DFT results

PBE+D3(BJ) run on ordered Rb0.5Na0.5O3 (No. 23) (remark: doubtful: it includes the strain energy of another functional's geometry) finished: mixing enthalpy with respect to I4/mcm NaO3 and I4/mcm RbO3 = 9.574 meV/atom